Computed values

PBEsol+D3(BJ) predicts that MgGaAlSe₂STe in No. 1 has a mean atomic volume of 24.9 Å3/atom. r²SCAN gives TaAu in No. 123 a mean atomic volume of 17.3 Å3/atom. PBEsol predicts that Y₇LuC₃N in No. 160 has a mean atomic volume of 21.4 Å3/atom. r2SCAN+rVV10 predicts that ordered NiBr₀.₅Cl₁.₅ in No. 1 has a mean atomic volume of 21.0 Å3/atom.